DFT results

PET-OMAD-S (machine-learned potential) predicts that ordered In₀.₅Ga₀.₅P₀.₅Sb₀.₅ (I4̄m2) has an E_f of -0.13 eV atom⁻¹.

DFT (PBEsol) gives SrCaMn2O6 (Fm-3m) (remark: not the ground state) an E_f of -2.34 eV atom⁻¹.